HgGa<sub>2</sub>Se<sub>2</sub> [#187]; r2SCAN+rVV10; shear elastic modulus: 15 GPa; elastic modulus: 38 GPa
Hf<sub>2</sub>Ti<sub>2</sub>N<sub>5</sub> [#63], double counting: following, bands: r2scan, kelvin: 600, wavelength: 5000; r2SCAN+DMFT at 600 K with no U on the anions; PM-phase bandgap E<sub>g</sub> in the DMFT calculation of optical spectra: 0.0 eV; 5000 nm optical reflectivity within DMFT: 83 %; α(5000 nm) from DMFT: 26.4 per μm; ratio of DMFT to DFT optical spectral weight up to 0.5 eV: 97 %; α<sub>sol</sub> (flat surface, DMFT): 68 %; daylight transmittance of a 10 nm film of the metal from dynamical mean-field theory: 65 %
trigonal GST-124, carriers: holes, per-atom: 0.05; r²SCAN; superconducting T<sub>c</sub> at 0.05 holes/atom (r2SCAN): 0.6 K; r2SCAN-based critical temperature for superconductivity in anisotropic theory under p-type doping of 0.05 holes per atom: 0.7 K; r2SCAN electron-phonon coupling constant λ at a doping of 0.05 holes per atom: 0.46; Allen–Dynes log-average phonon frequency (0.05 holes/atom, r2SCAN): 7.5 meV
BaB<sub>4</sub>S<sub>7</sub> [#31], temperature: 300; Boltzmann equation in PET-MAD, on a structure that the potential relaxed and DFT didn't; relative coherence contribution to the lattice thermal conductivity at 300 K (BTE, machine-learned potential): 4.36 %; four-phonon scattering rate normalized to the total rate for heat-carrying phonons at 300 K (BTE with MLP force constants): 4.7 %; phonon MFP at 50% of cumulative κ<sub>L</sub> at 300 K from the Boltzmann transport equation with an MLIP: 61.4 nm; MLIP lattice thermal conductivity in the a direction at 300 K from the phonon BTE: 4.28 W/m-K; κ<sub>L</sub> along b at 300 K (BTE, MLIP): 5.95 W/m-K; lattice thermal conductivity along the c axis at 300 K (BTE, MLIP): 6.35 W/m-K
CS2 [Cmce], (203) surface; r2SCAN+rVV10; γ<sub>surf</sub>: 0.11 J/m²
lutetium orthoaluminate [#206]; r²SCAN; formation energy: -3.57 eV per atom
CaWON<sub>2</sub> [#145]; HSE06; theoretical E<sub>g</sub> (direct): 2.26 eV
LiCu3Ti2O6 [C2/m]; r2SCAN+U; volume per atom: 11.2 Å3/atom
ZnGaAsS [#160]; QSGW with the vertex; E<sub>g</sub> (QSGW with vertex corrections): 2.38 eV; vertex-corrected QSGW direct band gap: 2.38 eV
Pd<sub>3</sub>B<sub>2</sub> [#167], spin-orbit: if heavy; r2SCAN with the coupling to phonons; Sommerfeld constant from r2SCAN with any spin-orbit coupling correction included: 2.52 mJ/(mol K²)
Ag<sub>5</sub>Ta<sub>3</sub>F<sub>20</sub> [#35]; a calculation of effective masses (r2SCAN on HSE06's structure, without spin-orbit coupling); absolute CBM offset between spin channels: 0.00 eV; interband spacing to the next-higher band at the electron band edge: 0.29 eV; minimum VB1–VB2 splitting over states near the VBM: 0.00 eV; lowest hole effective mass in any crystal direction: 1.97 m_e; absolute VBM offset between spin channels: 0.00 eV; vertical energy spacing from the valence band edge to the next band below: 0.01 eV
Tl<sub>2</sub>CuAuGe<sub>2</sub>Te<sub>6</sub> [#15]; HSE06; theoretical electronic band gap: 0.76 eV